formula	space group	case	method	valence band maximum below the vacuum level [eV]
Mg2STe	I-42d	(110) slab, 6.4 Å film	TPSS	5.67
Cs2NaScH6 (cesium sodium scandium hydride)	Fm-3m	(110) slab, 12.5 Å film	WC	4.77
ZnGePAs	Cc	(010) slab, 15.7 Å film	r2SCAN+D3(BJ)	5.30
RaSb2O6	P-31m	(11-20) slab, 8.0 Å film	r2SCAN	7.11